TiGe2O6 in C2 was studied in GGA-PBE, where its mean atomic volume equals 16.1 Å^3/atom.
Within EAM (force field), Mg4CoNi in C222 (remark: doubtful: it relaxed to a cell whose proportions differ from the given one's by over 8%) is found to have a mean atomic volume of 19.2 Å^3/atom.